Calculated properties

Experimentally, AlN (P63mc) has an electronic permittivity of 4.6. r2SCAN predicts that wurtzite aluminum nitride has a high-frequency dielectric constant ε_∞ of 4.20, a lowest zone-centre optical mode frequency of 250 cm⁻¹, a maximum zone-center phonon frequency with LO-TO splitting of 924 cm⁻¹ and an average polar-mode frequency ⟨ω⟩ of 653 cm⁻¹. HSEsol gives orthorhombic V2TiO6 [No. 38] a high-frequency dielectric constant ε_∞ of 6.80, a lowest zone-centre optical mode frequency of 68 cm⁻¹, a maximum zone-center phonon frequency with LO-TO splitting of 907 cm⁻¹, an average polar-mode frequency ⟨ω⟩ of 108 cm⁻¹ and a largest principal refractive index of 2.66. HSEsol gives orthorhombic AlCdSiAs3 [No. 20] a high-frequency dielectric constant ε_∞ of 9.85, a lowest zone-centre optical mode frequency of 51 cm⁻¹ and a maximum zone-center phonon frequency with LO-TO splitting of 429 cm⁻¹. r2SCAN+U gives monoclinic Mo2V2O11 [No. 12] a high-frequency dielectric constant ε_∞ of 5.70, a lowest optic-mode frequency ω_opt,min of -157 cm⁻¹, a maximum zone-center phonon frequency with LO-TO splitting of 1076 cm⁻¹, a largest principal refractive index of 2.59 and a maximum principal value of the molybdenum Born effective charge tensor of 11.51 e. r2SCAN predicts that orthorhombic NaK2SbSeS3 [No. 62] has a high-frequency dielectric constant ε_∞ of 4.00. r2SCANh gives monoclinic W2TiO8 [No. 15] a high-frequency dielectric constant ε_∞ of 4.88, a lowest zone-centre optical mode frequency of 70 cm⁻¹ and a maximum zone-center phonon frequency with LO-TO splitting of 1015 cm⁻¹. HSE06 gives triclinic SnTiCa2Si2O10 [No. 2] a high-frequency dielectric constant ε_∞ of 3.37, a lowest zone-centre optical mode frequency of 70 cm⁻¹ and a maximum zone-center phonon frequency with LO-TO splitting of 1027 cm⁻¹. r2SCANh predicts that monoclinic Hf4Rb4Ge3O16 [No. 7] has a high-frequency dielectric constant ε_∞ of 2.52, a lowest zone-centre optical mode frequency of 24 cm⁻¹ and a maximum zone-center phonon frequency with LO-TO splitting of 858 cm⁻¹. r2SCAN gives orthorhombic calcium pyroniobate (Ca2Nb2O7) [No. 33] a high-frequency dielectric constant ε_∞ of 4.68, a lowest zone-centre optical mode frequency of 46 cm⁻¹, a maximum zone-center phonon frequency with LO-TO splitting of 926 cm⁻¹ and an average polar-mode frequency ⟨ω⟩ of 100 cm⁻¹. r2SCAN predicts that alpha-sodium antimony disulfide has a high-frequency dielectric constant ε_∞ of 6.84, a lowest zone-centre optical mode frequency of 56 cm⁻¹, a maximum zone-center phonon frequency with LO-TO splitting of 342 cm⁻¹ and an average polar-mode frequency ⟨ω⟩ of 100 cm⁻¹. r2SCANh gives orthorhombic Al2Ga2Au3NaS8 [No. 55] a high-frequency dielectric constant ε_∞ of 5.11, a lowest zone-centre optical mode frequency of 10 cm⁻¹ and a maximum zone-center phonon frequency with LO-TO splitting of 520 cm⁻¹. r2SCAN gives orthorhombic NaK2PO4 [No. 62] a high-frequency dielectric constant ε_∞ of 2.32, a lowest zone-centre optical mode frequency of 36 cm⁻¹, a maximum zone-center phonon frequency with LO-TO splitting of 1092 cm⁻¹ and an average polar-mode frequency ⟨ω⟩ of 133 cm⁻¹. r2SCANh predicts that rhombohedral ordered Sn0.75Ge0.25S [No. 146] has a high-frequency dielectric constant ε_∞ of 9.73, a lowest zone-centre optical mode frequency of 36 cm⁻¹ and a maximum zone-center phonon frequency with LO-TO splitting of 310 cm⁻¹. r2SCAN gives monoclinic LaO3 [No. 12] a high-frequency dielectric constant ε_∞ of 8.20. HSEsol gives orthorhombic Ga3AsP3H3 [No. 36] a high-frequency dielectric constant ε_∞ of 7.63, a lowest zone-centre optical mode frequency of 72 cm⁻¹ and a maximum zone-center phonon frequency with LO-TO splitting of 2407 cm⁻¹. r2SCAN predicts that triclinic Cs6Lu8O18 [No. 2] has a high-frequency dielectric constant ε_∞ of 3.46, a lowest zone-centre optical mode frequency of 11 cm⁻¹ and a maximum zone-center phonon frequency with LO-TO splitting of 886 cm⁻¹. r2SCAN0 predicts that CsAlO2 [Fd-3m] has a high-frequency dielectric constant ε_∞ of 2.92, a lowest zone-centre optical mode frequency of 76 cm⁻¹ and a maximum zone-center phonon frequency with LO-TO splitting of 947 cm⁻¹. r2SCANh predicts that Ca3WO6 [P21/c] has a high-frequency dielectric constant ε_∞ of 3.86, a lowest zone-centre optical mode frequency of 78 cm⁻¹ and a maximum zone-center phonon frequency with LO-TO splitting of 828 cm⁻¹. HSEsol predicts that BaYHfN3 [C2/c] has a high-frequency dielectric constant ε_∞ of 6.42, a lowest zone-centre optical mode frequency of 59 cm⁻¹ and a maximum zone-center phonon frequency with LO-TO splitting of 786 cm⁻¹. As measured, MgO (Fm-3m) has an electronic permittivity of 3.01 (single crystal, two-oscillator Lorentz fit, IR reflectance dispersion analysis). r2SCAN gives wurtzite MgO [P63mc] a high-frequency dielectric constant ε_∞ of 2.82, a lowest zone-centre optical mode frequency of 198 cm⁻¹, a maximum zone-center phonon frequency with LO-TO splitting of 732 cm⁻¹ and an average polar-mode frequency ⟨ω⟩ of 490 cm⁻¹. r2SCANh predicts that monoclinic Ti3La2O9 [No. 12] has a high-frequency dielectric constant ε_∞ of 5.40, a lowest zone-centre optical mode frequency of -75 cm⁻¹ and a maximum zone-center phonon frequency with LO-TO splitting of 910 cm⁻¹. HSEsol gives AgHg3Cl3 [P4/mmm] a high-frequency dielectric constant ε_∞ of 6.17, a lowest zone-centre optical mode frequency of 12 cm⁻¹ and a maximum zone-center phonon frequency with LO-TO splitting of 288 cm⁻¹. r2SCAN predicts that Ti6O9(BO3)N [P-6] has a high-frequency dielectric constant ε_∞ of 5.97, a lowest zone-centre optical mode frequency of 84 cm⁻¹ and a maximum zone-center phonon frequency with LO-TO splitting of 1369 cm⁻¹. r2SCAN predicts that GaAlF6 [R-3] has a high-frequency dielectric constant ε_∞ of 2.07, a lowest zone-centre optical mode frequency of 138 cm⁻¹ and a maximum zone-center phonon frequency with LO-TO splitting of 750 cm⁻¹.